Computed values

* β-Si3N4, P substitutional on Si, charge state -3, off-site P (interstitial–vacancy-like), free-carrier scattering neglected, directionally averaged: HSE06 (partly with r2SCAN force constants) + T-matrix and Boltzmann transport (remark: the same calculation in r2SCAN missed its lab check on dopants that give free carriers; the defect's scattering is probably a little low; may not be converged in the phonon mesh; this method makes the pure crystal's conductivity far too high) κ_L at 300 K with 1 × 10¹⁷ defects/cm³ 204 W/mK, lattice thermal conductivity (LTC) with 1 × 10^18 defects/cm^3 at T = 300 K 198 W/mK, lattice heat conductivity for 1 × 10¹⁹ defects per cubic centimeter at 300 K 161 W/mK, lattice thermal conductivity at 300 K for a defect concentration of 1 × 10²⁰ cm⁻³ 82.9 W/mK, lattice part of the thermal conductivity at 300 K with 1 × 10²¹ defects per cm³ 33.7 W/mK
* C (Fd-3m), Cu in an interstitial position, electrically neutral, paramagnetic with 1 unpaired e⁻: PBEsol (partly with r2SCAN force constants) + T-matrix and Boltzmann transport (remark: the same calculation in r2SCAN missed its lab check; leaves out scattering by the defect's spin or reorientation; rough, as its electronic state depends on the k-points; the force constants are rough) κ_L at 300 K with 1 × 10¹⁷ defects/cm³ 2260 W/mK, lattice thermal conductivity (LTC) with 1 × 10^18 defects/cm^3 at T = 300 K 2020 W/mK, lattice heat conductivity for 1 × 10¹⁹ defects per cubic centimeter at 300 K 1170 W/mK, lattice thermal conductivity at 300 K for a defect concentration of 1 × 10²⁰ cm⁻³ 317 W/mK
* c-In2O3, B substitutional on In, In site with C2 symmetry, +2 charge state, B off-center, free-carrier scattering neglected: r2SCAN + T-matrix and Boltzmann transport (remark: this method missed its lab check on dopants that give free carriers; the defect's scattering is probably a little low; rough, as it's largely extrapolated to long waves) lattice part of the thermal conductivity at 300 K with 1 × 10²¹ defects per cm³ 4.96 W/mK
* corundum (Al2O3), Pt substitutional on Al, 1E20 defects/cm3 of charge -3, Pt relaxes away from the ideal site, no phonon scattering by carriers, direction-averaged: HSE06 (partly with r2SCAN force constants) + T-matrix and Boltzmann transport (remark: the same calculation in r2SCAN missed its lab check on dopants that give free carriers; the defect's scattering is probably a little low; may not be converged in the phonon mesh) lattice thermal conductivity at 300 K with defect scattering from force-constant changes only 23.3 W/mK
* Ga1 N1, Pt substitutional on Ga, q = -1, S = 2/2, without phonon–carrier scattering, n_def = 1×10²⁰ cm⁻³: HSE06 (partly with r2SCAN force constants) + T-matrix and Boltzmann transport (remark: the same calculation in r2SCAN missed its lab check on dopants that give free carriers; the defect's scattering is probably a little low; leaves out scattering by the defect's spin or reorientation) κ_L (⊥ c, 300 K) 63.2 W/mK, κ_ph(300 K) along c 63.1 W/mK
* beta-Ga2O3, Pb substitutional on Ga, 1×10²⁰ cm⁻³ defects of charge +1 on octahedral gallium sites, free-carrier scattering omitted, a axis longest and b shortest: HSE06 (partly with r2SCAN force constants) + T-matrix and Boltzmann transport (remark: the same calculation in r2SCAN missed its lab check on dopants that give free carriers; the defect's scattering is probably a little low) lattice thermal conductivity along the a axis at 300 K 9.70 W/mK, κ_ph (∥ b, T = 300 K) 15.7 W/mK, lattice thermal conductivity perpendicular to the ab plane at 300 K 12.7 W/mK
* Te1 Zn1, Si substitutional on Zn, zero net charge, vacancy-interstitial-type complex with silicon off-center, concentration 1x10^20 cm^-3: r2SCAN + T-matrix and Boltzmann transport (remark: this method missed its lab check) κ_L (300 K, defect mass perturbation only) 17.3 W/mK, lattice thermal conductivity at 300 K with defect scattering from force-constant changes only 10.2 W/mK
* 4H-SiC (P63mc), Mn substitutional on C, 4H, C(k) site, charge state +1, 2 unpaired electrons, off-center Mn resembling an interstitial-vacancy pair, free-carrier scattering neglected, defect concentration 1×10²⁰ cm⁻³, directionally averaged: PBEsol (partly with r2SCAN force constants) + T-matrix and Boltzmann transport (remark: the same calculation in r2SCAN missed its lab check on dopants that give free carriers; leaves out scattering by the defect's spin or reorientation; from a small supercell, whose images affect the defect strongly) κ_L (300 K, defect mass perturbation only) 231 W/mK
* zinc-blende GaAs (F-43m), interstitial Au, charge +1, no free-carrier scattering: PBEsol (partly with r2SCAN force constants) + T-matrix and Boltzmann transport (remark: the same calculation in r2SCAN missed its lab check on dopants that give free carriers; the defect's scattering is probably a little low; rough, as an atom is too loosely held to be harmonic) κ_L at 300 K with 1 × 10¹⁷ defects/cm³ 35.8 W/mK, lattice thermal conductivity (LTC) with 1 × 10^18 defects/cm^3 at T = 300 K 34.3 W/mK, lattice heat conductivity for 1 × 10¹⁹ defects per cubic centimeter at 300 K 27.5 W/mK, lattice thermal conductivity at 300 K for a defect concentration of 1 × 10²⁰ cm⁻³ 14.4 W/mK, lattice part of the thermal conductivity at 300 K with 1 × 10²¹ defects per cm³ 5.28 W/mK
* Al1 N1, As substitutional on Al, defect charge -1, spin moment 1 μ_B, scattering by free carriers excluded, direction-averaged: r2SCAN + T-matrix and Boltzmann transport (remark: this method missed its lab check on dopants that give free carriers; the defect's scattering is probably a little low; leaves out scattering by the defect's spin or reorientation) κ_L at 300 K with 1 × 10¹⁷ defects/cm³ 342 W/mK, lattice thermal conductivity (LTC) with 1 × 10^18 defects/cm^3 at T = 300 K 325 W/mK, lattice heat conductivity for 1 × 10¹⁹ defects per cubic centimeter at 300 K 241 W/mK, lattice thermal conductivity at 300 K for a defect concentration of 1 × 10²⁰ cm⁻³ 105 W/mK
* ZnInGaO4 (R3m), Co on In's site, ordered model, neutral, 1e20 defects/cm³: HSE06 (partly with r2SCAN force constants) + T-matrix and Boltzmann transport (remark: the same calculation in r2SCAN missed its lab check; the real, disordered material conducts heat much less well) κ_ph(300 K) along c 17.0 W/mK
* AlSb (F-43m), Cl on Sb's site, neutral, Cl relaxed off the site, like an interstitial beside a vacancy, 1e20 defects/cm³: PBEsol (partly with r2SCAN force constants) + T-matrix and Boltzmann transport (remark: the same calculation in r2SCAN missed its lab check; rough, as a distortion around the defect is nearly unstable) κ_L (300 K, defect mass perturbation only) 28.3 W/mK, lattice thermal conductivity at 300 K with defect scattering from force-constant changes only 11.6 W/mK
* O1 Zn1, Mn substitutional on Zn, q = +1, S = 4/2, n_def = 1×10²⁰ cm⁻³, without phonon–carrier scattering, orientational average: r2SCAN + T-matrix and Boltzmann transport (remark: this method missed its lab check on dopants that give free carriers; the defect's scattering is probably a little low; leaves out scattering by the defect's spin or reorientation) lattice thermal conductivity κ_L at 300 K for a boundary mean free path of 20 nm 9.82 W/mK, lattice thermal conductivity κ_L at 300 K for a boundary mean free path of 100 nm 17.9 W/mK, lattice thermal conductivity κ_L at 300 K for a boundary mean free path of 1000 nm 27.3 W/mK
* Ga1 Sb1, W substitutional on Ga, q = +1, S = 2/2, without phonon–carrier scattering, n_def = 1×10²⁰ cm⁻³: r2SCAN + T-matrix and Boltzmann transport (remark: this method missed its lab check on dopants that give free carriers; the defect's scattering is probably a little low; leaves out scattering by the defect's spin or reorientation) lattice thermal conductivity κ_L at 300 K for a boundary mean free path of 20 nm 3.63 W/mK, lattice thermal conductivity κ_L at 300 K for a boundary mean free path of 100 nm 7.24 W/mK, lattice thermal conductivity κ_L at 300 K for a boundary mean free path of 1000 nm 13.1 W/mK
* B1 N1 (F-43m), W in an interstitial position, neutral charge state: HSE06 (partly with r2SCAN force constants) + T-matrix and Boltzmann transport (remark: the same calculation in r2SCAN missed its lab check; rough, as it's largely extrapolated to long waves; from a small supercell, whose images affect the defect strongly) lattice part of the thermal conductivity at 300 K with 1 × 10²¹ defects per cm³ 37.6 W/mK
* monoclinic HfO2 (P21/c), interstitial Mg, charge +2, no free-carrier scattering, 1e20 defects/cm³, averaged over directions: PBEsol (partly with r2SCAN force constants) + T-matrix and Boltzmann transport (remark: the same calculation in r2SCAN missed its lab check on dopants that give free carriers; the defect's scattering is probably a little low; the host's anharmonic force constants fit less well than usual) lattice thermal conductivity κ_L at 300 K for a boundary mean free path of 20 nm 4.53 W/mK, lattice thermal conductivity κ_L at 300 K for a boundary mean free path of 100 nm 6.81 W/mK, lattice thermal conductivity κ_L at 300 K for a boundary mean free path of 1000 nm 9.45 W/mK
* zincblende GeSi, Ir substitutional on Ge, ordered host, 1×10²⁰ defects per cm³ in charge state 0, spin 2S = 1: HSE06 (partly with r2SCAN force constants) + T-matrix and Boltzmann transport (remark: the same calculation in r2SCAN missed its lab check; leaves out scattering by the defect's spin or reorientation; from a small supercell, whose images affect the defect strongly; the real, disordered material conducts heat much less well) lattice thermal conductivity κ_L at 300 K for a boundary mean free path of 20 nm 7.34 W/mK, lattice thermal conductivity κ_L at 300 K for a boundary mean free path of 100 nm 13.5 W/mK, lattice thermal conductivity κ_L at 300 K for a boundary mean free path of 1000 nm 19.1 W/mK
* MgO (Fm-3m), Pb on Mg's site, charge +2, no free-carrier scattering, 1e20 defects/cm³: r2SCAN + T-matrix and Boltzmann transport (remark: this method missed its lab check on dopants that give free carriers; the defect's scattering is probably a little low) lattice thermal conductivity κ_L at 300 K for a boundary mean free path of 20 nm 15.5 W/mK, lattice thermal conductivity κ_L at 300 K for a boundary mean free path of 100 nm 22.6 W/mK, lattice thermal conductivity κ_L at 300 K for a boundary mean free path of 1000 nm 28.2 W/mK
* rutile SnO2, Ga substitutional on Sn, direction-averaged, q = +1, n_def = 1e20 cm⁻³, carrier-phonon scattering not included: PBEsol (partly with r2SCAN force constants) + T-matrix and Boltzmann transport (remark: the same calculation in r2SCAN missed its lab check on dopants that give free carriers; the defect's scattering is probably a little low) lattice thermal conductivity κ_L at 300 K for a boundary mean free path of 20 nm 8.76 W/mK, lattice thermal conductivity κ_L at 300 K for a boundary mean free path of 100 nm 14.4 W/mK, lattice thermal conductivity κ_L at 300 K for a boundary mean free path of 1000 nm 20.7 W/mK
* monoclinic ZrO2 (P21/c), Fe substitutional on Zr, q = -1, S = 5/2, n_def = 1×10²⁰ cm⁻³, without phonon–carrier scattering, orientational average: PBEsol (partly with r2SCAN force constants) + T-matrix and Boltzmann transport (remark: the same calculation in r2SCAN missed its lab check on dopants that give free carriers; the defect's scattering is probably a little low; leaves out scattering by the defect's spin or reorientation; the host's anharmonic force constants fit less well than usual) lattice thermal conductivity at 300 K with defect scattering from force-constant changes only 8.86 W/mK
* Si, substitutional Se, uncharged defects, concentration 1×10^20 cm^-3: PBEsol (partly with r2SCAN force constants) + T-matrix and Boltzmann transport (remark: the same calculation in r2SCAN missed its lab check; rough, as its electronic state depends on the k-points; the force constants are rough; sensitive to a small gap between the defect's levels) κ_L (300 K, defect mass perturbation only) 82.9 W/mK, lattice thermal conductivity at 300 K with defect scattering from force-constant changes only 70.2 W/mK
* wurtzite InN (P63mc), C on In's site, charge +1, C relaxed off the site, no free-carrier scattering, 1e20 defects/cm³, averaged over directions: r2SCAN + T-matrix and Boltzmann transport (remark: this method missed its lab check on dopants that give free carriers) κ_L (300 K, defect mass perturbation only) 68.6 W/mK
* zinc-blende AlP (F-43m), Fe on Al's site, neutral, 5 unpaired electrons, 1e20 defects/cm³: HSE06 (partly with r2SCAN force constants) + T-matrix and Boltzmann transport (remark: the same calculation in r2SCAN missed its lab check; leaves out scattering by the defect's spin or reorientation) lattice thermal conductivity κ_L at 300 K for a boundary mean free path of 20 nm 11.7 W/mK, lattice thermal conductivity κ_L at 300 K for a boundary mean free path of 100 nm 24.6 W/mK, lattice thermal conductivity κ_L at 300 K for a boundary mean free path of 1000 nm 43.6 W/mK
* rutile GeO2, Al in an interstitial position, direction-averaged, defect charge +3, carrier-phonon scattering not included: HSE06 (partly with r2SCAN force constants) + T-matrix and Boltzmann transport (remark: the same calculation in r2SCAN missed its lab check on dopants that give free carriers; the defect's scattering is probably a little low) κ_L at 300 K with 1 × 10¹⁷ defects/cm³ 52.4 W/mK, lattice thermal conductivity (LTC) with 1 × 10^18 defects/cm^3 at T = 300 K 51.9 W/mK, lattice heat conductivity for 1 × 10¹⁹ defects per cubic centimeter at 300 K 47.8 W/mK, lattice thermal conductivity at 300 K for a defect concentration of 1 × 10²⁰ cm⁻³ 31.7 W/mK, lattice part of the thermal conductivity at 300 K with 1 × 10²¹ defects per cm³ 13.0 W/mK